Computed values

When Zr5Te6 (space group P-3m1) is calculated with r2SCAN+rVV10, the ρ is 7.14 g/cm³, the E_hull (compound itself excluded from the hull) is 21 meV atom⁻¹, the cohesive energy of the solid is 5.14 eV per atom and the total DOS at the Fermi energy is 0.50 per eV per atom.
We ran r2SCAN+rVV10 on LiBaGa2AlN4 (space group I4/m) and found that its ρ is 5.43 g/cm³, its E_hull (compound itself excluded from the hull) is 27 meV atom⁻¹ and its cohesive energy of the solid is 4.57 eV per atom.
We ran r²SCAN on ThNi2Ir3 (space group P6/mmm) and found that its ρ is 16.01 g/cm³, its E_hull (compound itself excluded from the hull) is -33 meV atom⁻¹, its cohesive energy of the solid is 6.68 eV per atom and its total DOS at the Fermi energy is 0.67 per eV per atom.
We ran r2SCAN+rVV10 on ordered Sr0.5Ca0.5NiBN (space group Pmma) and found that its ρ is 4.97 g/cm³, its E_hull (compound itself excluded from the hull) is 29 meV atom⁻¹, its cohesive energy of the solid is 5.44 eV per atom and its total DOS at the Fermi energy is 0.12 per eV per atom.
We ran r2SCAN+rVV10 on HgGeTe (space group P3m1) and found that its ρ is 8.19 g/cm³, its E_hull (compound itself excluded from the hull) is 133 meV atom⁻¹, its cohesive energy of the solid is 2.40 eV per atom and its total DOS at the Fermi energy is 0.21 per eV per atom.
When Ta12S7 (space group P2/c) is calculated with r²SCAN, the ρ is 11.58 g/cm³, the E_hull (compound itself excluded from the hull) is 27 meV atom⁻¹, the cohesive energy of the solid is 6.90 eV per atom and the total DOS at the Fermi energy is 0.15 per eV per atom.
When Pb3LaRhTi3O12 (space group R3) is calculated with r²SCAN, the ρ is 8.12 g/cm³, the E_hull (compound itself excluded from the hull) is 26 meV atom⁻¹ and the cohesive energy of the solid is 5.79 eV per atom.
We ran r²SCAN on Co2MnN3 (space group R3m) and found that its ρ is 6.34 g/cm³, its E_hull (compound itself excluded from the hull) is 129 meV atom⁻¹, its cohesive energy of the solid is 4.58 eV per atom and its total DOS at the Fermi energy is 0.31 per eV per atom.
We ran r²SCAN on Zr2Ta2PbSnC3 (space group P3m1) and found that its ρ is 10.57 g/cm³, its cohesive energy of the solid is 6.86 eV per atom and its total DOS at the Fermi energy is 0.219 per eV per atom.
We ran r²SCAN on Ru3Rh (space group Amm2) and found that its ρ is 12.46 g/cm³, its E_hull (compound itself excluded from the hull) is 2 meV atom⁻¹, its cohesive energy of the solid is 6.07 eV per atom and its total DOS at the Fermi energy is 0.76 per eV per atom.
We ran r²SCAN on Fe7AlB6 (space group Amm2) and found that its ρ is 6.24 g/cm³, its E_hull (compound itself excluded from the hull) is 101 meV atom⁻¹, its cohesive energy of the solid is 5.42 eV per atom and its total DOS at the Fermi energy is 0.39 per eV per atom.
When Be2SnGe2As2Te (space group P-4m2) is calculated with r2SCAN+rVV10, the ρ is 5.17 g/cm³, the E_hull (compound itself excluded from the hull) is 78 meV atom⁻¹ and the cohesive energy of the solid is 3.66 eV per atom.
We ran r2SCAN+rVV10 on KBi2 (space group P4/nmm) and found that its ρ is 6.01 g/cm³, its cohesive energy of the solid is 2.25 eV per atom and its total DOS at the Fermi energy is 0.29 per eV per atom.
When CsCdAs (space group P4/nmm) is calculated with r2SCAN+rVV10, the ρ is 5.74 g/cm³, the E_hull (compound itself excluded from the hull) is -88 meV atom⁻¹ and the cohesive energy of the solid is 2.29 eV per atom.
When Zr3InC2Sb (space group R3m) is calculated with GGA-PBEsol, the ρ is 7.32 g/cm³, the E_hull (compound itself excluded from the hull) is 51 meV atom⁻¹ and the total DOS at the Fermi energy is 0.33 per eV per atom.
We ran r2SCAN+rVV10 on SrY2Te4 (space group I-42d) and found that its ρ is 5.99 g/cm³, its E_hull (compound itself excluded from the hull) is 72 meV atom⁻¹ and its cohesive energy of the solid is 4.67 eV per atom.
When PtAg2F (space group R3m) is calculated with r²SCAN, the ρ is 12.05 g/cm³, the E_hull (compound itself excluded from the hull) is 81 meV atom⁻¹ and the total DOS at the Fermi energy is 0.43 per eV per atom.
We ran r²SCAN on Mg3Pt7Au4 (space group Cmmm) and found that its ρ is 16.61 g/cm³, its E_hull (compound itself excluded from the hull) is 6 meV atom⁻¹, its cohesive energy of the solid is 4.68 eV per atom and its total DOS at the Fermi energy is 0.53 per eV per atom.
When SrAl3 (space group Cmcm) is calculated with r²SCAN, the ρ is 2.91 g/cm³, the E_hull (compound itself excluded from the hull) is 9 meV atom⁻¹, the cohesive energy of the solid is 3.41 eV per atom and the total DOS at the Fermi energy is 0.36 per eV per atom.
When CsNb5O13 (space group P21/m) is calculated with r²SCAN, the ρ is 4.43 g/cm³, the E_hull (compound itself excluded from the hull) is 37 meV atom⁻¹ and the cohesive energy of the solid is 6.50 eV per atom.
We ran DFT-LDA on Zn24S23 (space group Pm) and found that its ρ is 4.40 g/cm³ and its E_hull (compound itself excluded from the hull) is 33 meV atom⁻¹.
We ran r²SCAN on Co2AlGe2 (space group P-3m1) and found that its ρ is 7.28 g/cm³, its E_hull (compound itself excluded from the hull) is 81 meV atom⁻¹, its cohesive energy of the solid is 4.34 eV per atom and its total DOS at the Fermi energy is 0.34 per eV per atom.
When HfRu3 (space group Cmcm) is calculated with r²SCAN, the ρ is 12.64 g/cm³, the E_hull (compound itself excluded from the hull) is 353 meV atom⁻¹, the cohesive energy of the solid is 6.39 eV per atom and the total DOS at the Fermi energy is 0.89 per eV per atom.
We ran r²SCAN on IrBe3 (space group P63/mmc) and found that its ρ is 9.58 g/cm³, its E_hull (compound itself excluded from the hull) is 88 meV atom⁻¹, its cohesive energy of the solid is 5.08 eV per atom and its total DOS at the Fermi energy is 0.26 per eV per atom.
We ran r²SCAN on MnHfN (space group P21/m) and found that its ρ is 10.92 g/cm³, its E_hull (compound itself excluded from the hull) is 66 meV atom⁻¹, its cohesive energy of the solid is 6.05 eV per atom and its total DOS at the Fermi energy is 0.34 per eV per atom.
When NiCu44Ge5 (space group Pmm2) is calculated with GGA-PBEsol, the ρ is 9.12 g/cm³, the E_hull (compound itself excluded from the hull) is 38 meV atom⁻¹ and the total DOS at the Fermi energy is 0.32 per eV per atom.
When Cs2AgScF6 (space group Fm-3m) is calculated with r2SCAN+rVV10, the ρ is 5.01 g/cm³, the E_hull (compound itself excluded from the hull) is -19 meV atom⁻¹ and the cohesive energy of the solid is 4.66 eV per atom.
We ran r²SCAN on Sr2BeTiO5 (space group Imma) and found that its ρ is 4.87 g/cm³, its E_hull (compound itself excluded from the hull) is 59 meV atom⁻¹ and its cohesive energy of the solid is 6.12 eV per atom.
We ran r²SCAN on Au2MoO4 (space group P4/nbm) and found that its ρ is 8.59 g/cm³, its E_hull (compound itself excluded from the hull) is 133 meV atom⁻¹ and its cohesive energy of the solid is 4.49 eV per atom.
We ran r²SCAN on Ag2CdSiO4 (space group Pc) and found that its ρ is 6.18 g/cm³, its E_hull (compound itself excluded from the hull) is 46 meV atom⁻¹ and its cohesive energy of the solid is 4.33 eV per atom.
We ran HSE on Pb15RhS32 (space group P1) and found that its ρ is 6.14 g/cm³ and its E_hull (compound itself excluded from the hull) is 84 meV atom⁻¹.
We ran r²SCAN on TiGa2Al2 (space group C2/m) (without spin polarization) and found that its ρ is 5.06 g/cm³, its cohesive energy of the solid is 3.82 eV per atom and its total DOS at the Fermi energy is 0.414 per eV per atom.